Simulation summary

Cd3Au2Sc2 in C2/m, monoclinic was studied in PET-MAD-S 1.6 (machine-learned potential), where its incompressibility equals 75 GPa.

Within PET-MAD-S 1.6 (machine-learned potential), CaRbSbI6 in P312, trigonal is found to have an incompressibility of 7 GPa.

ScBa2O4 in I4/mmm, tetragonal was studied in SevenNet-l3i5 (machine-learned potential), where its incompressibility equals 86 GPa.

Within GGA-PBEsol, Zr2Mn2CSi2 in I4/mmm, tetragonal is found to have an incompressibility of 192 GPa.

Pb3F4Br2 in P-3m1 was studied in GGA-PBEsol, where its incompressibility equals 18 GPa.

Ru5WSi4 in P4/mmm, tetragonal was studied in GGA-PBEsol, where its incompressibility equals 290 GPa.

Ga3In4P6Sb in R3m, rhombohedral was studied in SevenNet-l3i5 (machine-learned potential), where its incompressibility equals 60 GPa.

NiCuIn2Bi4 in P3m1 was studied in PET-OMat-S (machine-learned potential), where its incompressibility equals 52 GPa.

InCuPdTa in F-43m, cubic was studied in r²SCAN, where its incompressibility equals 174 GPa.

CrP2 in P-6m2 was studied in r²SCAN, where its incompressibility equals 147 GPa.

BaHOBr in P63mc (on the lattice of SrHOBr) was studied in r²SCAN, where its incompressibility equals 58 GPa.

V2ZrS4 in Cm, monoclinic was studied in MACE-MPA-0 (machine-learned potential), where its incompressibility equals 74 GPa.

Al6P2AsSb3 in P3m1, trigonal was studied in GGA-PBEsol, where its incompressibility equals 64 GPa.

Within MACE-MPA-0+D3(BJ) (machine-learned potential), In4HgAs4S in R3m, rhombohedral is found to have an incompressibility of 55 GPa.

Within r²SCAN, Pb2Li2Se3 in C2/m, monoclinic is found to have an incompressibility of 23 GPa.

Within MACE-MPA-0 (machine-learned potential), Sc2O2Se in Immm, orthorhombic is found to have an incompressibility of 90 GPa.